Computed values

| Crystal | Space group | System | Functional | Remark | Surface energy per unit area [J m-2] |
|---|---|---|---|---|---|
| ZrPtGe | F-43m | (110) surface, 6.5 Å film | SevenNet-0 (machine-learned potential) | - | 1.32 |
| orthorhombic FeTe2(010) surface | - | 15.6 Å slab | r2SCAN | doubtful: it includes the strain energy of another functional's geometry | 0.96 |